DFT results

formula  space group  theory  remark  heat of formation [eV atom⁻¹]  experiment
SrCa₂PbTe₄  No. 10  SevenNet-l3i5 (machine-learned potential)  -  -1.36  -
RbCaCO3F  P-6m2  SevenNet-0 (machine-learned potential)  -  -2.45  -
FeMnCo2Pt8  P-31m  HSE06 hybrid DFT  doubtful: it includes the strain energy of another functional's geometry  -0.39  -
MgTaBi  No. 129  PET-OMat-S (machine-learned potential)  -  0.08  -
In5N3As2  R3m  DFT (PBEsol)  -  0.11  -
Pt₂PdMn₃  No. 156  SevenNet-l3i5 (machine-learned potential)  not the ground state  0.05  -
Hf5ZrO3  R3  HSE06 hybrid DFT  -  -1.77  -
Fr₄CdP₂  No. 166  r²SCAN+SOC  -  -0.41  -
Ni₃C  No. 167  RPA@PBEsol  doubtful: it includes the strain energy of another functional's geometry  0.12  Ni3C (hexagonal, R-3c): formation enthalpy = 36 kJ/mol, or 0.0933 eV/atom (298 K)
Mg₂BeS₂Te  No. 36  PET-OMat-S (machine-learned potential)  -  -1.06  -
LaNiRhSn2  P4/nmm  DFT-LDA  doubtful: it includes the strain energy of another functional's geometry  -0.70  -
Ag₂ZnGeSe₄  No. 31  PET-OMAD-S (machine-learned potential)  -  -0.28  -
RbSc₂TlSe₄  No. 187  rMS-RPBEl  -  -1.41  -
CoRh₄  No. 87  optB88-vdW  doubtful: it includes the strain energy of another functional's geometry  0.04  -
Pd₄Co₃Sn₂  No. 12  r2SCAN meta-GGA  doubtful: it includes the strain energy of another functional's geometry  -0.14  -
RbLi2BrCl2  Immm  r2SCAN meta-GGA  -  -2.06  -
Li₂CdIn  No. 225  DFT (PBEsol)  -  -0.29  -
YFeC₂  No. 9  PET-OMat-S (machine-learned potential)  -  -0.32  -
Sc₄Pd₄SnPb  No. 127  SOGGA11  doubtful: it includes the strain energy of another functional's geometry  -0.89  -
TaNbFe  No. 69  DFT (PBEsol)  -  -0.13  -
FeMn₂Si₂  No. 71  vdW-DF-cx  doubtful: it includes the strain energy of another functional's geometry  -0.20  -
YAg₂Sb  No. 194  r2SCAN meta-GGA  -  -0.47  -
KLaHf2O6  Amm2  r²SCAN+rVV10  doubtful: it includes the strain energy of another functional's geometry  -3.70  -
SnS  No. 186  mBEEF  -  -0.25  SnS (Pnma): formation enthalpy = -100 kJ/mol (298 K)
YPd₂Zn₃  No. 191  PET-OMAD-S (machine-learned potential)  -  -0.67  -
MnRhNi₆  No. 69  MACE-MPA-0 (machine-learned potential)  -  -0.04  -
Ta2NbW2Mo4  C2/m  PET-OMAD-S (machine-learned potential)  -  -0.11  -
CaSbTe₂F  No. 129  r²SCAN+D3(BJ)  -  -1.66  -
Cu₃SbTe₄  No. 12  r²SCAN-L  doubtful: it includes the strain energy of another functional's geometry  0.01  -
OF₂  No. 136  SevenNet-0 (machine-learned potential)  doubtful: it includes the strain energy of another functional's geometry  0.65  -
CoNi₃Cu₄  No. 35  HSE06 hybrid DFT  doubtful: the cell isn't fully relaxed  0.00  -
Li₂PdBr₆  No. 148  rev-vdW-DF2  -  -1.09  -